transition-state theory on rev-vdW-DF2//r²SCAN+rVV10 (no better than guessing on published processes) gives the initial uptake of MoCl5 after the inhibitor trimethylamine (100 Pa; a layer with a one-molecule gap in each cell wherever it stays) on bare W(110) surface versus an amorphous Si₃N₄ surface with 4.3 NH₂ per nm² and 4.3 NH per nm² (precursor gas at 10 Pa) (remark: this method missed its lab check on sticking probabilities; first steps on ideal surfaces, not a film's selectivity; one patch of a glass that a learned potential made; the limits are for a further step that takes 1 s or no time; the slab has a lower form; this approach missed its lab check on selectivity; uptake on Si3N4 may be too high; uptake on W(110) is rough) a lower limit of log10 of the uptake-rate ratio W(110)/Si₃N₄ at 550 °C of 0.4 and an upper estimate of log10 of the uptake rate on W(110) relative to Si₃N₄ at 550 °C of 1.4.